- Zr3Rh2AuZn3 (space group P-62m): r2SCAN Zn 3d electron count per atom (filled states) 9.9, band center ε_3d − EF of occupied Zn states -7.33 eV
- PdSrZn2 (space group R-3m): r2SCAN Pd 4d electron count per atom (filled states) 9.6, band center ε_4d − EF of occupied Pd states -3.14 eV, Zn 3d electron count per atom (filled states) 10, band center ε_3d − EF of occupied Zn states -7.50 eV
- C10H10N2O (space group P-1): r²SCAN+rVV10 C 2p electron count per atom (filled states) 2.7, occupied C 2p band centre relative to the VBM -4.86 eV, H 1s electron count per atom (filled states) 0.7, occupied H 1s band centre relative to the VBM -5.65 eV, O 2p electron count per atom (filled states) 4.6, occupied O 2p band centre relative to the VBM -3.39 eV
- Ba2CaCuF14Mo2 (space group C2/c): r²SCAN+U F 2p electron count per atom (filled states) 5.7, occupied F 2p band centre relative to the VBM -4.32 eV